First-principles data

1. Ca2PbSnO6, (010)-oriented film, about 12 Å thick (on the ordered crystal's own axes): r2SCAN calculated minimum direct energy gap 1.359 eV
2. Be2H3BO5 (P1), sheet, 1 layer: HSE06+D3(BJ) calculated minimum direct energy gap 4.760 eV